r2SCAN gives a NaCd2InS4(1 0 0) slab (space group I-42m) (12.1 Å thin film) an E_vac − E_VBM of 6.0 eV.
rVV10 predicts that P replacing Se (next to 3 Pt) in ZrPtSe4 (space group C2/m) (site fraction 1/24) has a substitutional energy of 0.4 eV.
r2SCAN predicts that Ga4Se3STe2 (space group Cm) has a conduction-band effective mass of 0.38 m0.
r2SCAN gives CsClF6 (space group R-3) (remark: doubtful) a hole effective mass (harmonic mean over directions) of 4.453 m0.
HSE06 predicts that W6Co3NiAl6 (space group P-6) (remark: doubtful: it includes the strain energy of another functional's geometry) has an E_mix (ref. W3Co2Al3 and W3Ni2Al3, both P-62m) of 1.737 meV/atom.
LDA gives a two-dimensional crystal of strontium iodide (space group R-3m) (1-layer slab) a cleaving energy of 0.1 J/m².
r2SCAN predicts that the (001) surface of PtCu2 (space group I41/amd) (11.1 Å film) has a surface energy γ of 1.9 J/m².
r2SCAN gives V substituting for W in Pb2CoWO6 (space group C2/m) (1 in 4) (remark: not the ground state) a cell spin magnetic moment of 13 μB and a maximum atom-resolved spin moment of 2.795 μB.
SevenNet-0 (machine-learned potential) gives a neutral F vacancy in AgCu2BiF8 (space group I422) (24-atom cell, chemical potentials of the pure elements) a formation enthalpy of 2.7 eV.
PET-OMAD-S (machine-learned potential) predicts that Pb3Se2Te (space group P2/m) has an average volume per atom of 30 A^3/atom.
r2SCAN predicts that neutral B in an interstitial position in Hf2ZrAgN (space group P4/mmm) (calculated in a cell of 30 atoms) has a maximum host-atom displacement Δr_max of 0.159 Å.
r2SCAN predicts that the (10-10) surface of kotulskite (PdTe) (space group P63/mmc) (10.8 Å film) has a mean nearest-neighbour (NN) spacing of 2.759 Å, a slab thickness d between the centres of the outermost atoms of 9.418 Å and a shortest interatomic distance of 2.741 Å.